Q: What does r2SCAN give for MnFeGaAs (P2₁) (+0.75% biaxial strain in the (010) plane)?
A: The DOS within ~0.2 eV of E_F is 0.531 states/eV per atom, the spin polarization near E_F is -14.55 % and the maximum site-projected spin moment is 2.581 μB.